Calculated properties

r2SCAN molecular dynamics run on initially bare Mo(100), then modified (added F: 1.3 per nm²), recoil ejection of F from the surface, kick along the outward normal to the F atom, which has 2 F-Mo bonds to the surface and is outermost, 0.79 nm² cell at 0 K, one trajectory after a recoil of 5.767 eV (remark: the fragment may still share charge with the slab where its flight was stopped) finished: pull-back force on F at 7.25 fs = 2.68 eV/Å, pull-back force on F at 15.54 fs = 2.37 eV/Å, pull-back force on F at 23.63 fs = 1.71 eV/Å, pull-back force on F at 35.03 fs = 1.03 eV/Å, pull-back force on F at 48.22 fs = 0.43 eV/Å